Computed values

When Pd incorporated on the Ti sublattice in rutile TiO₂ (P4₂/mnm) (charge +2, spin 1, about Cs symmetry, nucleus: Ti with 6 O at 1.81 to 2.14 Å, 2.14 Å from the atom with the most spin) is calculated with PBEsol on HSE06 geometries (remark: not checked against measurements; a lower, rearranged state exists), the ⁴⁷Ti quadrupolar coupling constant is 16.0 MHz.

We ran DD-PBE0 on HSE06 geometries on a pair made of Ti incorporated on the Hf sublattice and a Li interstitial in monoclinic HfO₂ (P2₁/c) (charge 0, spin 1/2, about C1 symmetry, nucleus: Ti with 7 O at 2.02 to 2.41 Å and 1 Li at 2.31 Å, part of the defect and with the most spin) (remark: not checked against measurements) and found that its ⁴⁷Ti quadrupolar coupling constant is -54.9 MHz.